DFT results

1. an adlayer of IrCp on Ir(111), 1.61 nm² cell: rev-vdW-DF2 (remark: a forced packing, past saturation) Φ at 5.6 adsorbates per nm² 4.33 eV, Bader net charge per adsorbed species (mean) at 5.6/nm² -0.02 e
2. initially bare TiN(100), after replacing 2.8 N per nm² by 3 F each, 0.71 nm² cell: RPBE//r2SCAN+rVV10 (remark: a rebuilt layer, which a real surface needn't reach) electron work function 3.60 eV, work function shift with respect to the unmodified surface 0.96 eV
3. O-covered Co(0001) surface (atomic O adlayer), in-plane cell area 0.85 nm²: rev-vdW-DF2 Φ at 15.3 adsorbates per nm² 6.81 eV, Bader net charge per adsorbed species (mean) at 15.3/nm² -0.72 e, Φ at 16.5 adsorbates per nm² 6.85 eV, Bader net charge per adsorbed species (mean) at 16.5/nm² -0.70 e, Φ at 18.8 adsorbates per nm² 6.88 eV, Bader net charge per adsorbed species (mean) at 18.8/nm² -0.68 e
4. initially clean Al(111) after adsorption of 4.8 H atoms per nm², surface area of 0.83 nm² per cell: RPBE//r2SCAN+rVV10 (remark: a rebuilt layer, which a real surface needn't reach; r2SCAN+rVV10 missed its lab check on level shifts) electron work function 4.23 eV, work function shift with respect to the unmodified surface 0.21 eV
5. Mo (molybdenum) (Im-3m), suspended (111)-oriented film, 0.73 nm in thickness,, 8 atomic layers thick, top surface covered by an ordered chlorine overlayer at 5.8 atoms nm⁻²: PBEsol on rescaled r2SCAN geometries (remark: this method missed its lab check on elements' work functions) (Φ_top + Φ_bottom)/2 4.28 eV
6. an adlayer of CHC on Si-terminated C49-TiSi2(021) (axes a < c < b), 1.36 nm² cell: rev-vdW-DF2 (remark: the surface itself rearranges) Φ at 8.8 adsorbates per nm² 3.80 eV, Bader net charge per adsorbed species (mean) at 8.8/nm² -2.23 e, Φ at 11.1 adsorbates per nm² 3.63 eV, Bader net charge per adsorbed species (mean) at 11.1/nm² -2.00 e, Φ at 14.7 adsorbates per nm² 3.09 eV, Bader net charge per adsorbed species (mean) at 14.7/nm² -1.61 e
7. Ru (ruthenium metal) (P63/mmc), suspended (0001)-oriented film, 1.07 nm in thickness,, 5 atomic layers thick, top surface covered by an ordered chlorine overlayer at 7.9 atoms nm⁻²: PBEsol on rescaled r2SCAN geometries (remark: this method missed its lab check on elements' work functions) (Φ_top + Φ_bottom)/2 5.02 eV
8. initially clean RuAl(110) after adsorption of 23.9 H atoms per nm², surface area of 1.00 nm² per cell: RPBE//r2SCAN+rVV10 (remark: r2SCAN+rVV10 missed its lab check on level shifts; r2SCAN+rVV10's magnetism here may be an artefact) electron work function 4.51 eV, work function shift with respect to the unmodified surface -0.07 eV
9. one Cs atom on free-standing graphene with a four-atom hole (one C and its three neighbours) whose 6 rim atoms each carry one H, where it lands, in a periodic sheet of 74 atoms: r2SCAN+rVV10 work function on the adatom side of the sheet 3.11 eV
10. Cl-adsorbed NiSi(010) (3.5 atoms/nm² on the bare surface, Pnma setting with b shortest), surface area of 1.13 nm² per cell: r2SCAN+rVV10 (remark: the starting surface has a lower form) electron work function 5.31 eV, work function shift with respect to the unmodified surface 0.53 eV
11. Br overlayer of adatoms on Al-terminated Al3Ti(110), in-plane cell area 1.4 nm²: rev-vdW-DF2 (remark: the surface itself rearranges; may be far too high, as forms that rebuild the surface were set aside) Φ at 8.6 adsorbates per nm² 5.38 eV, Bader net charge per adsorbed species (mean) at 8.6/nm² -0.74 e, Φ at 10.0 adsorbates per nm² 5.61 eV, Bader net charge per adsorbed species (mean) at 10.0/nm² -0.76 e
12. pseudomorphically strained Pt thin film on an adsorbate-free cubic TaN(100) substrate, 1 ML thick: r2SCAN+rVV10 (remark: depends on the slab's thickness, as the crystal is unstable; includes a change of the substrate itself; a soft, vacancy-free slab, unlike the real crystal; the slab's layers can slide, which moves energies by 0.2 eV) electron work function 4.16 eV, min. distance, first deposited layer to substrate tantalum atoms 2.54 Å, first-layer Bader charge per atom -0.60 e, abs(μ_spin) per atom (Hirshfeld, top layer) 0.00 Bohr magnetons, top-layer εd relative to EF -2.73 eV
13. cod/Cu(111), 1.41 nm² cell, cod: 1,5-cyclooctadiene: rev-vdW-DF2 (remark: at best metastable in rev-vdW-DF2) Φ at 2.8 adsorbates per nm² 3.96 eV, Bader net charge per adsorbed species (mean) at 2.8/nm² -0.05 e, Φ at 3.5 adsorbates per nm² 3.50 eV, Bader net charge per adsorbed species (mean) at 3.5/nm² -0.15 e
14. clean W(110), full inhibitor layer of acetone (bound by acetone → C3H5O* + ½ H2), surface cell area 1.48 nm², 4.7 molecules nm⁻²: r2SCAN+rVV10 workfunction 3.32 eV
15. NiAl (nickel monoaluminide) (Pm-3m), suspended (110)-oriented film, 1.82 nm in thickness,, 9 atomic layers thick, top surface covered by an ordered hydrogen overlayer at 8.6 atoms nm⁻²: PBEsol on rescaled r2SCAN geometries (remark: this method missed its lab check on elements' work functions) (Φ_top + Φ_bottom)/2 4.61 eV
16. atomic Al adsorbed on Al/Co-terminated CoAl(110), in-plane cell area 0.91 nm²: rev-vdW-DF2 Φ at 14.3 adsorbates per nm² 4.09 eV, Bader net charge per adsorbed species (mean) at 14.3/nm² 0.36 e, Φ at 15.4 adsorbates per nm² 3.82 eV, Bader net charge per adsorbed species (mean) at 15.4/nm² 0.35 e
17. an adlayer of iPr-dad on Co/Si-terminated CoSi(100), 1.56 nm² cell, iPr-dad: 1,4-diisopropyl-1,4-diazabutadiene: rev-vdW-DF2 Φ at 2.6 adsorbates per nm² 3.23 eV, Bader net charge per adsorbed species (mean) at 2.6/nm² -1.16 e
18. IrSi(011) (axes b < a < c), Si-terminated, with an atomic O adlayer, in-plane cell area 1.57 nm²: rev-vdW-DF2 (remark: the surface itself rearranges) Φ at 7.6 adsorbates per nm² 6.22 eV, Bader net charge per adsorbed species (mean) at 7.6/nm² -1.39 e, Φ at 10.2 adsorbates per nm² 6.59 eV, Bader net charge per adsorbed species (mean) at 10.2/nm² -1.33 e
19. Au (gold) (Fm-3m), free-standing [100] NW (diameter 1.32 nm), 32 atoms per unit cell: RPBE on rescaled r2SCAN geometries (remark: this method missed its lab check on elements' work functions) Φ 4.84 eV
20. WC (tungsten carbide) (P-6m2), suspended (0001)-oriented film, 2.98 nm in thickness,, 21 atomic layers, symmetric W termination: r2SCAN meta-GGA (remark: this method missed its lab check on elements' work functions) Φ 5.13 eV
21. rhodium (111) surface with adsorbed NH3, in-plane cell area 1.01 nm²: rev-vdW-DF2 (remark: at best metastable in rev-vdW-DF2) Φ at 7.9 adsorbates per nm² 2.38 eV, Bader net charge per adsorbed species (mean) at 7.9/nm² 0.00 e
22. adlayer of MeCp on Hf/N-terminated HfN(100), in-plane cell area 1.03 nm²: rev-vdW-DF2 Φ at 1.0 adsorbates per nm² 2.96 eV, Bader net charge per adsorbed species (mean) at 1.0/nm² -0.69 e, Φ at 1.9 adsorbates per nm² 3.07 eV, Bader net charge per adsorbed species (mean) at 1.9/nm² -0.68 e
23. an adlayer of N(CH3)2 on N-terminated ε-TaN(10-11), 1.12 nm² cell: rev-vdW-DF2 Φ at 0.9 adsorbates per nm² 3.94 eV, Bader net charge per adsorbed species (mean) at 0.9/nm² -0.46 e, Φ at 1.8 adsorbates per nm² 3.71 eV, Bader net charge per adsorbed species (mean) at 1.8/nm² -0.47 e, Φ at 2.7 adsorbates per nm² 3.61 eV, Bader net charge per adsorbed species (mean) at 2.7/nm² -0.49 e
24. intermetallic IrAl (Pm-3m), free-standing [110] NW (diameter 0.98 nm), 24-atom Al12Ir12 repeat unit: RPBE on rescaled r2SCAN geometries (remark: this method missed its lab check on elements' work functions) Φ 4.39 eV